Simulation summary

r2SCAN meta-GGA predicts that CuFeNi2Pt [Cm] (R3m-type order, 20% pairs of dissimilar atoms) (remark: doubtful: it includes the strain energy of another functional's geometry) has an energy relative to the Pm ordering with 47% unlike pairs of 13.34 meV per atom.